Within hybrid DFT (HSE06), a Si vacancy with added 3 H near the interface of amorphous SiO2 on amorphous InGaZnO4 (1.8 Å into the amorphous SiO2 from interface 1) (remark: one site in one model; includes a wider rearrangement of the stack; an unsure charge correction; this method missed its lab check) is found to have a +1/-1 trap level above the valence band edge of amorphous InGaZnO₄ of 1.35 eV.